H at a subsurface interstitial site of Ir(111), areal hydrogen concentration 1.7 nm⁻², lowest-energy configuration with the atom in the first 2.15 Å below the surface by rev-vdW-DF2 -> largest displacement of a host atom 0.35 Å, strain energy of the host lattice 0.64 eV
transition state for diffusion of H into the Si-terminated tetragonal MoSi2(112) surface, H coverage 9.7 nm⁻² (8 per cell), least strongly bound atom between its lowest-energy surface and subsurface (depth ≤ 2.15 Å) sites, others stay on the surface by rev-vdW-DF2 -> largest displacement of a host atom (in the cell, from all its H atoms together) 0.52 Å, strain energy of the host lattice (in the cell, from all its H atoms together) 1.13 eV